PbFCl-type calcium hydride bromide by PBEsol's bands and phonons, by Fröhlich's formula => Fröhlich parameter max(α_e, α_h) 2.5
K₃TaSe₄ in Pnma by r²SCAN+rVV10 => calculated Kane energy parameter of the lowest vertical band-to-band transition 0.00 eV
NaSr2ReO6 in P21/c by r2SCAN => crystallographic density D_x 5.92 g/cm3, E_coh 5.45 eV per atom
strontium monoxide (SrO) in P6₃/mmc by r2SCAN => E_form -2.89 eV per atom; vs experiment: SrO (Fm-3m): formation enthalpy = -592 kJ/mol (298 K)
RbNa₂Au₃Bi₂ in R-3m by r²SCAN+rVV10 => crystallographic density D_x 8.62 g/cm3, E_hull (compound itself excluded from the hull) 12 meV atom⁻¹, E_coh 2.81 eV per atom
RbBi in Pmma by vdW-DF-cx => cell volume per atom 37.5 Å3/atom
LaReBN in P4/nmm by r2SCAN => calculated bandgap energy 0.00 eV
NaAlTe2 in Pna21 by r2SCAN => E_form -0.83 eV per atom
YZnPS in P3m1 by r²SCAN, from the elastic constants => longitudinal elastic wave velocity of the polycrystalline aggregate 5.71 km/s, transverse elastic wave velocity v_t of the polycrystalline material 3.21 km/s, elastic Debye temperature 379 K
Sr₃As₁₁P₃ in P2₁ by r²SCAN+rVV10 => static dielectric constant κ 16.7
LaSnH in P4/nmm by r2SCAN => crystallographic density D_x 5.91 g/cm3, E_coh 3.71 eV per atom, N(E_F) 0.656 per eV per atom
ScNb₂As in Cmcm by r2SCAN => crystallographic density D_x 6.91 g/cm3, E_hull (compound itself excluded from the hull) 49 meV atom⁻¹, N(E_F) 0.64 per eV per atom
CsNa₂CuO₂ in Pnnm by HSE06 => calculated bandgap energy 3.31 eV
PdPtSeBr₂ in Imm2 by r²SCAN+rVV10 => magnetic moment per atom 0.00 μ_B/atom
Ag₂HgAs₂ in Cmcm by r²SCAN+rVV10 => magnetic moment per atom 0.00 μ_B/atom
Sc₃CS₂ in P-3m1 by r2SCAN => room-temperature resistivity 22.8 uOhm cm
Cs5GeP3 in P-62m by r²SCAN+rVV10 => magnetic moment per atom 0.00 μ_B/atom
lithium metavanadate (LiVO₃) in R3c by r2SCAN => crystallographic density D_x 3.73 g/cm3, E_hull (compound itself excluded from the hull) 26 meV atom⁻¹, E_coh 5.46 eV per atom; vs experiment: LiVO3 (C2/c): density = 3.005 g/cm³ (single crystal, Archimedes)
Li₂LaSbTe₄ in C2 by r²SCAN with spin-orbit coupling => α_R (CBM, r2SCAN) 0.72 eV Å, fraction of the CBM spin texture along a single axis (r2SCAN) 60 %, overall uniaxial spin fraction at the conduction band minimum in r²SCAN 54 %, valley splitting Δ_v of the valence band edge at the r²SCAN level 0.000 meV
AlSbI5 in C2/m by r²SCAN+D4 => crystallographic density D_x 4.32 g/cm3, E_hull (compound itself excluded from the hull) 40 meV atom⁻¹
Y2ZnSi3 in P-6m2 by PBEsol => cell volume per atom 18.5 Å3/atom
NaSb in P4/mmm, wavelength: 288, thickness: 10 by r2SCAN => reflectance difference between polarizations at 288 nm 6 points
CaZn4Al in Cmmm by r2SCAN => solar absorptance of a flat surface 33 %, localized surface plasmon resonance quality factor −ε_1/ε_2 at 300 nm 0.93, reflectivity R(λ = 300 nm) 62 %, light transmittance τ_v of a layer of thickness 10 nm under daylight illumination 13 %, reflectance difference between polarizations at 300 nm 18 points
Pt3Sb in I4/mmm by r2SCAN => crystallographic density D_x 17.46 g/cm3, E_hull (compound itself excluded from the hull) 79 meV atom⁻¹, E_coh 5.08 eV per atom, N(E_F) 0.13 per eV per atom